1. Mg5Se2Te3 [I-4m2]: r2SCAN+D4 theoretical smallest valence-to-conduction band gap at the same k-point 2.885 eV
2. Rb2KTcO4 [I-4], at 7.5 GPa: HSE06 theoretical smallest valence-to-conduction band gap at the same k-point 2.819 eV
3. tetragonal Pb2CdSeTe2 [I-4m2], in the CdHg2SeTe2 lattice: LAK theoretical smallest valence-to-conduction band gap at the same k-point 0.595 eV
4. chalcopyrite InCuTe2: HSE06 theoretical smallest valence-to-conduction band gap at the same k-point 0.977 eV; vs experimental value: band gap 0.96 eV (chalcopyrite, 300 K)
5. monoclinic Ga2InP3 [C2/m]: HISS theoretical smallest valence-to-conduction band gap at the same k-point 1.764 eV
6. rhombohedral Cd3BeS2Se2 [R3m], (10-10)-plane biaxial strain: +0.5%: evGW0@r2SCAN theoretical smallest valence-to-conduction band gap at the same k-point 1.942 eV
7. tetragonal NbTl2RbSe4 [I-42m]: HSE06 theoretical smallest valence-to-conduction band gap at the same k-point 2.859 eV
8. tetragonal NbK2O3F [I4mm]: HSE06 theoretical smallest valence-to-conduction band gap at the same k-point 3.973 eV
9. triclinic ordered CaAs0.25P2.75 [P1], (100)-plane biaxial strain: +2%: DSH theoretical smallest valence-to-conduction band gap at the same k-point 2.061 eV
10. tetragonal Al2Se5 [I4/m], uniaxially strained by -1% along [100]: r2SCAN theoretical smallest valence-to-conduction band gap at the same k-point 2.111 eV
11. monoclinic Lu2Si2Se7 [C2/m]: PBEsol theoretical smallest valence-to-conduction band gap at the same k-point 1.052 eV
12. SrCa3S4 [P4/mmm], +0.75% uniaxial strain along [110]: HSE06 theoretical smallest valence-to-conduction band gap at the same k-point 3.426 eV, E_strain 0.488 meV atom⁻¹, uniaxial stress σ (positive in tension) 0.848 GPa
13. rhombohedral SrCO3 [R3m]: DD-r2SCANH theoretical smallest valence-to-conduction band gap at the same k-point 8.668 eV
14. Na2SiTeO6 [R3]: M11-L theoretical smallest valence-to-conduction band gap at the same k-point 4.381 eV
15. orthorhombic Sc2S3 [Pbcn]: HSE06 theoretical smallest valence-to-conduction band gap at the same k-point 2.473 eV; vs experimental value: Sc2S3 (Fddd): band gap 2.8 eV
16. AgGaSe2 [P-4m2], +0.8% uniaxial strain along [110]: evGW0@r2SCAN theoretical smallest valence-to-conduction band gap at the same k-point 0.867 eV; vs experimental value: unstrained AgGaSe2 (chalcopyrite, I-42d): band gap 1.8 eV (298 K, direct)
17. tetragonal SnCs2Cl5I [I4mm]: DD-r2SCANH theoretical smallest valence-to-conduction band gap at the same k-point 4.257 eV
18. rhombohedral TlAsF6 [R-3m]: LAK theoretical smallest valence-to-conduction band gap at the same k-point 5.533 eV
19. YAlF6 [Fm-3m], +3% biaxial strain in the (001) plane, other dimensions held: HSE06 theoretical smallest valence-to-conduction band gap at the same k-point 9.210 eV, E_strain 21.71 meV atom⁻¹, average in-plane stress (tensile positive) 6.806 GPa
20. monoclinic Al5GaSb5As [Cm]: DD-r2SCANH theoretical smallest valence-to-conduction band gap at the same k-point 1.611 eV
21. trigonal PtHf3Se8 [P-3m1], +1.6% biaxial (0001) strain at constant perpendicular cell length: HSEsol+SOC theoretical smallest valence-to-conduction band gap at the same k-point 1.526 eV
22. B4P2AsSb [Amm2]: HSE06 theoretical smallest valence-to-conduction band gap at the same k-point 1.418 eV
23. trigonal Zn2BeCdS4 [P3m1], +4.5% shear, axes [1-100] and [0001]: HISS+SOC theoretical smallest valence-to-conduction band gap at the same k-point 3.414 eV
24. orthorhombic ordered Mg0.5Cd0.25Hg0.25S0.5Se0.5 [Pmm2], (010)-plane biaxial strain: -1.5%: mTASK theoretical smallest valence-to-conduction band gap at the same k-point 2.495 eV
25. ScZrTaO6 [P42nm], -1.2% biaxial strain in the (001) plane: PBEsol theoretical smallest valence-to-conduction band gap at the same k-point 3.436 eV
26. tetragonal Bi2CdSrCs2 [P-4m2]: PBEsol+D3 theoretical smallest valence-to-conduction band gap at the same k-point 0.434 eV
27. monoclinic ordered Cs0.25Rb0.75Cl2 [Cm]: DSH theoretical smallest valence-to-conduction band gap at the same k-point 4.976 eV
28. cubic ordered Mg0.75Hg0.25Te [P-43m], uniaxially strained by -1.5% along [001]: r2SCAN+D3(BJ) theoretical smallest valence-to-conduction band gap at the same k-point 1.543 eV
29. InAlAsSb [Pmm2], -1.2% uniaxial strain along [010]: HSE06 theoretical smallest valence-to-conduction band gap at the same k-point 0.820 eV
30. tetragonal AgBGeO4 [I-4]: evGW0@PBEsol theoretical smallest valence-to-conduction band gap at the same k-point 4.974 eV
31. GeSiC2 [P-6m2], +0.5% uniaxial strain along [1-100]: PBEsol+D3 theoretical smallest valence-to-conduction band gap at the same k-point 1.728 eV
32. orthorhombic PbGeSi2O8 [Immm]: PBEsol theoretical smallest valence-to-conduction band gap at the same k-point 1.430 eV